Calculated properties

We ran PBEsol on polar orthorhombic (Pca21) Hf0.5Zr0.5O2 with Si on 3.12% of the cation sites (stress-free, one quasi-random Zr16Hf15SiO64 cell) and found that its orientationally averaged static dielectric constant, clamped cell is 24.3, its static dielectric tensor component ε_11 at fixed strain, with 1 along the long axis a is 21.4, its static dielectric constant along b at fixed strain is 26.2 and its ε_cc(0) at fixed strain, c being the polar axis is 25.3.
We ran r²SCAN+rVV10 with PBEsol's Born charges and ε∞ on perovskite SrSnO3 ((111) film at 0% biaxial strain, space group Pnma, pseudocubic axes a ≤ b ≤ c, single domain at 0 K and fixed strain) (remark: not checked against measurements) and found that its mean static dielectric constant ε_0 is 16.0, its through-thickness static relative permittivity is 16.8, its static k-value in the a direction is 16.3, its b-axis static dielectric constant is 15.9 and its ε_c(0) is 15.9.
We ran HSE06 on cation–anion codoped Pca2₁ ZrO₂ (Nb on 3.12% of cation sites, N on 1.56% of anion sites) (zero pressure, one Zr₃₁NbO₆₃N SQS) and found that its orientationally averaged static dielectric constant, clamped cell is 25.5, its static dielectric tensor component ε_11 at fixed strain, with 1 along the long axis a is 21.0, its static dielectric constant along b at fixed strain is 27.5 and its ε_cc(0) at fixed strain, c being the polar axis is 27.8.
When P21/c monoclinic ZrO₂ with 6.25% Y and 3.12% Ge cation-site substitution and 1.56% compensating O-site vacancies (zero pressure, one Zr₂₉Y₂GeO₆₃ SQS) is calculated with r²SCAN+rVV10, the orientationally averaged static dielectric constant, clamped cell is 19.3, the lowest eigenvalue of the clamped static dielectric tensor is 16.2, the second-largest principal static permittivity at constant strain is 20.1 and the largest eigenvalue of the static dielectric tensor at fixed strain is 21.6.
We ran HSE06 on Al-doped monoclinic HfO₂ (P21/c) with 6.25% of cation sites doped, charge-compensating O vacancies on 1.56% of O sites and uncompensated O vacancies on a further 1.56% (zero pressure, one Hf₃₀Al₂O₆₂ SQS) (remark: not checked against measurements) and found that its orientationally averaged static dielectric constant, clamped cell is 16.7, its direction-averaged optical permittivity is 4.30, its lowest eigenvalue of the clamped static dielectric tensor is 14.4, its second-largest principal static permittivity at constant strain is 17.1 and its largest eigenvalue of the static dielectric tensor at fixed strain is 18.8.
When the polar Pca2₁ phase of Hf₀.₅Zr₀.₅O₂ with 12.5 cat.% Bi and compensating vacancies on 3.12% of O sites (zero pressure, one Hf₁₄Zr₁₄Bi₄O₆₂ SQS) is calculated with r2SCAN, the orientationally averaged static dielectric constant, clamped cell is 26.9, the static dielectric tensor component ε_11 at fixed strain, with 1 along the long axis a is 22.9, the static dielectric constant along b at fixed strain is 27.7 and the ε_cc(0) at fixed strain, c being the polar axis is 30.0.
We ran PBEsol on polar orthorhombic (Pca21) Hf0.5Zr0.5O2 with La on 6.25% of the cation sites and compensating vacancies on 1.56% of the O sites ((111) film at -3% biaxial strain, one quasi-random Hf15Zr15La2O63 cell) (remark: not checked against measurements) and found that its orientationally averaged static dielectric constant, clamped cell is 26.7, its ε_zz^S (static, z along the film normal) is 28.6, its direction-averaged optical permittivity is 5.28, its static dielectric tensor component ε_11 at fixed strain, with 1 along the long axis a is 21.5, its static dielectric constant along b at fixed strain is 26.2 and its ε_cc(0) at fixed strain, c being the polar axis is 32.6.
We ran PBEsol on monoclinic (P21/c) Hf0.25Zr0.75O2 with Ge on 6.25% of the cation sites (stress-free, one quasi-random Zr23Hf7Ge2O64 cell) and found that its orientationally averaged static dielectric constant, clamped cell is 20.0, its lowest eigenvalue of the clamped static dielectric tensor is 16.8, its second-largest principal static permittivity at constant strain is 20.5 and its largest eigenvalue of the static dielectric tensor at fixed strain is 22.6.
When P42/nmc tetragonal ZrO₂:(Gd,F), Gd on 12.5% of cation sites, F on 6.25% of anion sites (zero pressure, one Zr₂₈Gd₄O₆₀F₄ SQS) is calculated with r²SCAN+rVV10 (remark: this method missed its lab check), the orientationally averaged static dielectric constant, clamped cell is 39.4, the lowest eigenvalue of the clamped static dielectric tensor is 21.4, the second-largest principal static permittivity at constant strain is 46.3 and the largest eigenvalue of the static dielectric tensor at fixed strain is 50.5.
We ran r²SCAN+rVV10 on the tetragonal (P42/nmc) phase of Hf₀.₅Zr₀.₅O₂ doped with Sr on 3.12% of cation sites, with 1.56% of the O sites vacant for charge compensation (film constrained in plane to the (111) net of the polar phase, biaxially strained by +1%, own lowest-energy orientation, alloy modeled by one Zr₁₆Hf₁₅SrO₆₃ SQS) (remark: this method missed its lab check; the tetragonal cell is distorted, and is tetragonal only on average) and found that its orientationally averaged static dielectric constant, clamped cell is 45.7, its zero-frequency out-of-plane permittivity, strain-clamped, with the fourfold axis roughly 55° from the film normal is 38.0, its lowest eigenvalue of the clamped static dielectric tensor is 20.5, its second-largest principal static permittivity at constant strain is 47.7 and its largest eigenvalue of the static dielectric tensor at fixed strain is 69.0.
When a rutile TiO₂ supercell (16 formula units) with 1 Ca substituting for Ti and 2 F for O (lowest-energy configuration found, relaxed to zero stress, space group P1, ideal rutile axes with a ≤ b, single domain at 0 K and constant strain) is calculated with r²SCAN+rVV10 with PBEsol's Born charges and ε∞ (remark: this method missed its lab check; the rutile cell can't hold a distortion that may lower it; the cell is polar, so this may be a frozen ferroelectric's response; undoped rutile TiO2 comes out much too soft), the mean static dielectric constant ε_0 is 229, the static k-value in the a direction is 208, the b-axis static dielectric constant is 209 and the ε_c(0) is 270.
When monoclinic P21/c Hf₀.₅Zr₀.₅O₂ doped with 6.25% Ce on the cation sites (film constrained in plane to the (001) net of the polar phase, biaxially strained by +1%, own lowest-energy orientation, alloy modeled by one Hf₁₅Zr₁₅Ce₂O₆₄ SQS) is calculated with r²SCAN+rVV10 (remark: not checked against measurements), the orientationally averaged static dielectric constant, clamped cell is 20.1, the static κ normal to the film at fixed strain, long axis out-of-plane, 2-fold axis in-plane is 16.7, the direction-averaged optical permittivity is 4.89, the lowest eigenvalue of the clamped static dielectric tensor is 16.5, the second-largest principal static permittivity at constant strain is 21.5 and the largest eigenvalue of the static dielectric tensor at fixed strain is 22.4.
When t-Hf₀.₅Zr₀.₅O₂ (space group P42/nmc) with 6.25% W on the cation sublattice and 3.12% compensating cation vacancies per cation site (zero pressure, one Zr₁₅Hf₁₄W₂O₆₄ SQS) is calculated with HSE06 (remark: the same calculation in r2SCAN+rVV10 missed its lab check; the tetragonal cell is distorted, and is tetragonal only on average), the orientationally averaged static dielectric constant, clamped cell is 33.3, the lowest eigenvalue of the clamped static dielectric tensor is 22.5, the second-largest principal static permittivity at constant strain is 35.5 and the largest eigenvalue of the static dielectric tensor at fixed strain is 42.1.
When tetragonal (P42/nmc) ZrO2 with Y on 6.25% of the cation sites and compensating vacancies on 1.56% of the O sites (clamped to the polar phase's (111) plane at -1% biaxial strain, in its own lowest orientation, one quasi-random Zr30Y2O63 cell) is calculated with r2SCAN (remark: the same calculation in r2SCAN+rVV10 missed its lab check), the orientationally averaged static dielectric constant, clamped cell is 50.1, the zero-frequency out-of-plane permittivity, strain-clamped, with the fourfold axis roughly 55° from the film normal is 63.8, the lowest eigenvalue of the clamped static dielectric tensor is 20.6, the second-largest principal static permittivity at constant strain is 45.7 and the largest eigenvalue of the static dielectric tensor at fixed strain is 84.1.
When the polar Pca2₁ phase of Hf₀.₅Zr₀.₅O₂ with 6.25 cat.% Ga and compensating vacancies on 1.56% of O sites ((001) film, ε_xx = ε_yy = +1%, single SQS cell (Hf₁₅Zr₁₅Ga₂O₆₃)) is calculated with LDA (remark: not checked against measurements), the orientationally averaged static dielectric constant, clamped cell is 25.3, the ε_zz^S (static, z along the film normal) is 28.2, the direction-averaged optical permittivity is 5.26, the static dielectric tensor component ε_11 at fixed strain, with 1 along the long axis a is 21.0, the static dielectric constant along b at fixed strain is 26.8 and the ε_cc(0) at fixed strain, c being the polar axis is 28.2.
When polar orthorhombic (Pca21) Hf0.5Zr0.5O2 with Mg on 3.12% of the cation sites and compensating vacancies on 1.56% of the O sites ((111) film at +1% biaxial strain, one quasi-random Zr16Hf15MgO63 cell) is calculated with PBEsol (remark: not checked against measurements), the orientationally averaged static dielectric constant, clamped cell is 25.3, the ε_zz^S (static, z along the film normal) is 24.8, the direction-averaged optical permittivity is 5.24, the static dielectric tensor component ε_11 at fixed strain, with 1 along the long axis a is 21.7, the static dielectric constant along b at fixed strain is 27.6 and the ε_cc(0) at fixed strain, c being the polar axis is 26.7.